Simulation summary

Crystal & Functional & Remark & Shortest distance to an Ta atom at the most stable adsorption site [Å] & zad − z_top(clean) at the lowest-energy site [Å] & Bader charge at the lowest-energy site [e] & Magnitude of the Hirshfeld atomic spin population N↑ − N↓ of the adatom at the minimum-energy site [μB] \\
\hline
a single Ni adatom on Ta(110) under 3% of biaxial compression & r2SCAN+rVV10 & - & 2.43 & 1.76 & -0.63 & 0.00 \\
a single H adatom on bare cubic TaN(100), distorted & rev-vdW-DF2 & a soft, vacancy-free slab, unlike the real crystal & 1.79 & 1.45 & -0.45 & 0.00 \\